Calculated properties

Lu3Fe7Co2 (R-3m), (11-26) surface
functional: r2SCAN meta-GGA
surface formation energy: 1.94 J/m²

Cu4TeSe5 (Pmmn), (001) surface
functional: r2SCAN meta-GGA
surface formation energy: 0.25 J/m²

Ir2La3B2N3 (I4/mmm), (112) surface plane
functional: DFT (PBEsol)
surface formation energy: 1.30 J/m²

Fe6SiB2 (Immm), (100) surface
functional: r2SCAN meta-GGA
surface formation energy: 2.41 J/m²

lakargiite (ZrCaO3), (101) surface plane
functional: r2SCAN+rVV10
surface formation energy: 1.53 J/m²

Ni7PdSi8 (P-1), (-111) surface, no spin
functional: DFT (PBEsol)
surface formation energy: 1.82 J/m²

In2Na2GeSe6 (Cc), (110) surface plane
functional: r2SCAN+rVV10
surface formation energy: 0.39 J/m²

SrBa3Sb2O9 (P-1), (110) surface plane
functional: r2SCAN meta-GGA
surface formation energy: 1.02 J/m²

Al4Ru3Li (Im-3m), (310) surface plane
functional: r2SCAN meta-GGA
surface formation energy: 2.31 J/m²

kesterite SnZnCu2S4, (123) surface plane
functional: r2SCAN+rVV10
remark: may be polar
surface formation energy: 0.71 J/m²

Sn2O3 (R-3), (0001) surface
functional: r2SCAN meta-GGA
surface formation energy: 0.03 J/m²

Sc6GeTe5 (C2/m), (131) surface plane
functional: r2SCAN+rVV10
surface formation energy: 0.63 J/m²

ZnMgSi2P4 (I-4), (110) surface plane
functional: r2SCAN+rVV10
surface formation energy: 1.05 J/m²

RuHg12Mg3S16 (Fmm2), (311) surface plane
functional: r2SCAN+rVV10
remark: perhaps lowered by a distortion
surface formation energy: 0.44 J/m²

HgAg17Pt9 (R3m), (0001) surface plane
functional: r2SCAN meta-GGA
surface formation energy: 0.99 J/m²

Co2P (P-6), (111) surface
functional: r2SCAN meta-GGA
surface formation energy: 1.68 J/m²

Sc3SbTe2 (R-3m), (01-15) surface plane
functional: r2SCAN+rVV10
surface formation energy: 0.89 J/m²

ordered Hf0.25Zr0.75O2 (I-42m), (105) surface plane
functional: r2SCAN meta-GGA
surface formation energy: 1.47 J/m²

Lu2Ag2Sn (P4/mbm), (001) surface
functional: r2SCAN meta-GGA
surface formation energy: 1.23 J/m²

Lu4Ba3O9 (R3), (10-17) surface plane
functional: r2SCAN+rVV10
surface formation energy: 1.30 J/m²

CuAg2AsO4 (P1), (001) surface plane
functional: r2SCAN meta-GGA
surface formation energy: 0.48 J/m²

Cu10MgY (R3m), (01-18) surface plane
functional: r2SCAN meta-GGA
surface formation energy: 1.51 J/m²

Rh2Sn3 (P63/mmc), (0001) surface
functional: r2SCAN meta-GGA
surface formation energy: 0.78 J/m²

Nb2Cu3O8 (P-1), (01-1) surface plane
functional: DFT (PBEsol)
surface formation energy: 0.60 J/m²

Ga15MoGe4Sb8Te4 (P1), (100) surface plane
functional: r2SCAN+rVV10
remark: may be polar
surface formation energy: 0.71 J/m²

B20 RuGe (P213), (201) surface
functional: r2SCAN meta-GGA
surface formation energy: 1.87 J/m²

GaScZnO4 (R3m), (10-14) surface plane
functional: r2SCAN meta-GGA
remark: may be polar
surface formation energy: 1.49 J/m²

SiAs2Se4 (Cm), (001) surface plane
functional: r2SCAN+rVV10
surface formation energy: 0.17 J/m²

CaGeO3 (P-1), (001) surface plane
functional: r2SCAN meta-GGA
surface formation energy: 0.49 J/m²

NiCuSe2 (P-1), (101) surface plane, non-spin-polarized
functional: RPBE
surface formation energy: 0.19 J/m²

Ru3WSi2 (P4/mmm), (110) surface plane
functional: r2SCAN meta-GGA
surface formation energy: 2.39 J/m²

Al7Au4Y3 (C2/m), (100) surface plane
functional: r2SCAN meta-GGA
surface formation energy: 1.31 J/m²